cubic diamond (C), Be at a substitutional site (Be_C), charge 0, spin 1, about Cs symmetry, nucleus: C with 4 C at 1.50 to 1.55 Å, 1.5 Å from the atom with the most spin, mean of 2 alike, the higher in isotropic coupling's size of 2 such
functional: DD-PBE0 on HSE06 geometries
A_iso(¹³C): -4.63 MHz
¹³C anisotropic hyperfine parameter b (A∥ = a + 2b): 1.40 MHz
local spin population from Voronoi analysis: 0.011 electrons

4H-SiC in P63mc, Sc on Si's site, 4H polytype, charge 0, spin 1/2, on the quasi-cubic site of Si, about Cs symmetry, nucleus: C with 3 Si at 1.83 to 1.84 Å and 1 Sc at 2.11 Å, 3.57 Å from the atom with the most spin, mean of 2 alike
functional: HSE06
A_iso(¹³C): 2.38 MHz
¹³C anisotropic hyperfine parameter b (A∥ = a + 2b): 3.89 MHz
local spin population from Voronoi analysis: 0.035 electrons
PAW-sphere s spin population of the atom: 0.001 electrons
local p-channel spin population (PAW-sphere projection): 0.020 electrons